Simulation summary

Compound; Space group; Case; Theory; Remark; Result
tetragonal Ba₂Nb₅O₉; P4/mmm, #123; point defect Brᵢ; DFT (r2SCAN); with one O atom pushed out of its site, with the framework broken; Br–host binding energy for a single guest atom -2.72 eV
Ag2InAlSeS3; P1; -; hybrid DFT (HSE06); -; computed E_g (direct) 2.09 eV